First-principles data

According to HSE06, W on In's site in InGaZnO4 in P2/m (Ga and Zn ordered in rows, charge +1, spin 1, on the In site with 6 O at a mean 2.19 Å, about C2h symmetry, nucleus: W with 6 O at 2.02 to 2.13 Å, part of the defect and with the most spin) (remark: transition-metal guests' couplings missed their lab check; sensitive to the k-mesh; much of the isotropic part may be the PAW potential's error; the PAW potential made test molecules' isotropic parts too large; rough, as it's sensitive to the k-mesh; the orbital term is left out, and may be large; the isotropic part lacks core polarization; in a test radical the isotropic part was over 25% off the all-electron value) has a smallest-magnitude principal value of A(¹⁸³W) of -76.8 MHz, an intermediate-magnitude principal value of A(¹⁸³W) of -124 MHz and a largest-magnitude principal value of the ¹⁸³W hyperfine tensor of -129 MHz.